{"compound": "interface of Ge with Si, pseudomorphic on Si(001)", "expt.": "the interface of Ge with Si (amorphous): conduction band offset = 0.5 eV (Si's edge is the higher, film, a-Si/a-Ge, from optical gaps and measured zero valence offset); the interface of Si with Ge: valence band offset = 0.228 eV (in size, 298 K, n-Ge on p-Si heterojunction, capacitance-voltage)", "method": "HSE06 + SOC", "electron barrier from the first layer into the second [eV]": -0.392, "hole barrier from the first layer into the second [eV]": 1.060, "calculated first layer's gap [eV]": 0.455, "calculated second layer's gap [eV]": 1.123}